Computed values

compound; symmetry; method; field gradient Vzz (La) [×10²¹ V/m²]; field gradient's asymmetry (La); quadrupole coupling size (La) [MHz]; highest NQR line (La) [MHz]
Cs3La(N3)6; P-1; r2SCAN; -4.36; 0.95; 21.7; 4.21